First-principles data

- Rh2As (No. 62), compare: structure: RPBE against the same structure relative energy ΔE_RPBE with respect to the trial's reported lower-energy structure 87 meV/atom